Simulation summary

CoCp(CO)2 adsorbed on a free monolayer of h-BN, molecular adsorption, coverage 0.74 nm⁻² | r2SCAN+rVV10 | shortest nonbonded distance from adsorbate O to surface B: 3.08 Å | largest change in Co-C bond length on adsorption: -0.030 Å | largest change in C-C bond length on adsorption: -0.017 Å